Relaxed structures from a DFT study of the reaction Ni(CH2CHCH2)2* → Ni(CH2CHCH2)(CH2CCH2)* + H* on Si-terminated NiSi2(111) precovered with 5.2 CH3 per nm²

They can include metastable forms and reference structures, such as a clean host or a free molecule. Learned potentials proposed many of the starting structures, and made any amorphous part.

A slab (C6H18Ni36Si72), relaxed in rev-vdW-DF2 with the first 54 atoms held:
132
Lattice="11.5344 0 0 -5.7672 9.9891 0 0 0 27.5" pbc="T T F"
Si 0 2.22 6
Si 3.845 2.22 6
Si 7.69 2.22 6
Si -1.922 5.55 6
Si 1.922 5.55 6
Si 5.767 5.55 6
Si -3.845 8.879 6
Si 0 8.879 6
Si 3.845 8.879 6
Ni 1.922 1.11 6.785
Ni 5.767 1.11 6.785
Ni 9.612 1.11 6.785
Ni 0 4.44 6.785
Ni 3.845 4.44 6.785
Ni 7.69 4.44 6.785
Ni -1.922 7.769 6.785
Ni 1.922 7.769 6.785
Ni 5.767 7.769 6.785
Si 0 0 7.57
Si 3.845 0 7.57
Si 7.69 0 7.57
Si -1.922 3.33 7.57
Si 1.922 3.33 7.57
Si 5.767 3.33 7.57
Si -3.845 6.659 7.57
Si 0 6.659 7.57
Si 3.845 6.659 7.57
Si 1.922 1.11 9.139
Si 5.767 1.11 9.139
Si 9.612 1.11 9.139
Si 0 4.44 9.139
Si 3.845 4.44 9.139
Si 7.69 4.44 9.139
Si -1.922 7.769 9.139
Si 1.922 7.769 9.139
Si 5.767 7.769 9.139
Ni 0 0 9.924
Ni 3.845 0 9.924
Ni 7.69 0 9.924
Ni -1.922 3.33 9.924
Ni 1.922 3.33 9.924
Ni 5.767 3.33 9.924
Ni -3.845 6.659 9.924
Ni 0 6.659 9.924
Ni 3.845 6.659 9.924
Si 0 2.22 10.709
Si 3.845 2.22 10.709
Si 7.69 2.22 10.709
Si -1.922 5.55 10.709
Si 1.922 5.55 10.709
Si 5.767 5.55 10.709
Si -3.845 8.879 10.709
Si 0 8.879 10.709
Si 3.845 8.879 10.709
Si -1.894 3.311 12.29
Si 1.951 3.313 12.286
Si 5.794 3.307 12.287
Si -3.814 6.639 12.3
Si 0.031 6.644 12.292
Si 3.874 6.64 12.276
Si -5.737 9.971 12.287
Si -1.892 9.971 12.299
Si 1.953 9.969 12.279
Ni 0.025 2.2 13.038
Ni 3.876 2.205 13.049
Ni 7.722 2.193 13.031
Ni 1.957 5.537 13.038
Ni 5.793 5.526 13.035
Ni 0.043 8.863 13.043
Ni 3.875 8.858 13.028
Ni -1.888 5.526 13.055
Ni -3.82 8.859 13.057
Si 1.952 1.094 13.826
Si 5.798 1.095 13.831
Si 9.646 1.086 13.824
Si 0.042 4.42 13.825
Si 3.875 4.422 13.846
Si 7.715 4.412 13.798
Si 1.961 7.748 13.846
Si 5.79 7.746 13.82
Si -1.881 7.755 13.801
Si 3.902 8.848 15.439
Si 0.042 2.188 15.48
Si 3.905 2.188 15.494
Si 7.744 2.186 15.474
Si -1.862 5.516 15.541
Si 1.979 5.524 15.453
Si 5.824 5.502 15.48
Si -3.795 8.849 15.538
Si 0.063 8.844 15.491
Ni 7.749 4.397 16.04
Ni -1.863 7.742 16.046
Ni 1.969 1.091 16.084
Ni 5.832 1.073 16.087
Ni 9.657 1.067 16.081
Ni 0.068 4.408 16.083
Ni 3.891 4.413 16.121
Ni 1.994 7.742 16.121
Ni 5.809 7.723 16.074
Si -1.87 3.29 16.931
Si 1.963 3.298 16.917
Si 5.831 3.299 16.945
Si -3.788 6.616 16.926
Si 0.056 6.636 16.935
Si 3.905 6.639 16.91
Si -5.723 9.95 16.937
Si -1.866 9.961 16.934
Si 1.981 9.974 16.918
C 3.882 0.039 18.833
C -1.802 3.247 18.83
C 5.784 3.353 18.842
C 7.706 6.61 18.832
C 0.124 6.66 18.833
C 5.769 9.891 18.836
H -0.853 2.791 19.145
H 3.827 1.089 19.156
H 8.899 2.648 19.227
H 4.806 2.996 19.197
H 5.917 4.387 19.191
H -3.282 5.742 19.224
H 0.96 6.027 19.168
H 6.663 6.555 19.178
H -3.369 7.522 19.239
H 0.304 7.689 19.18
H -5.006 9.194 19.216
H -2.759 9.503 19.24
H 4.777 9.541 19.159
H -0.968 9.579 19.241
H 0.194 0.897 19.262
H 6.574 2.718 19.27
H -1.849 4.26 19.253
H -0.811 6.29 19.277
